First-principles data

Calculations on Cl6CrKTl2 (R-3) with DFT (r2SCAN) yield a heat of formation of -1.55 eV per atom.
Calculations on H6MgTi2 (Immm) with DFT (r2SCAN) yield a crystal density of 3.08 g/cm3, an energy relative to the most stable decomposition products of 32 meV/atom, a cohesive energy (E_coh) of 3.21 eV per atom and a N(EF) of 0.21 per eV per atom.